Computed values

When free holes in SrAl₂O(BO₃)₂ (R-3c, no. 167) is calculated with r2SCAN + SOC (remark: The holes are so heavy that they may hop rather than move in bands, which the calculation assumes), the thermopower S with 1e+18 carriers/cm³ at 900 K is 860 uV/K, the thermopower S with 1e+19 carriers/cm³ at 900 K is 662 uV/K, the thermopower S with 1e+20 carriers/cm³ at 900 K is 463 uV/K and the thermopower S with 1e+21 carriers/cm³ at 900 K is 263 uV/K.
When electron carriers in BaYAgTe₃ (Cmcm, no. 63) is calculated with HSE06 + SOC, the thermopower S with 1e+18 carriers/cm³ at 900 K is -573 uV/K, the thermopower S with 1e+19 carriers/cm³ at 900 K is -381 uV/K, the thermopower S with 1e+20 carriers/cm³ at 900 K is -194 uV/K and the thermopower S with 1e+21 carriers/cm³ at 900 K is -61 uV/K.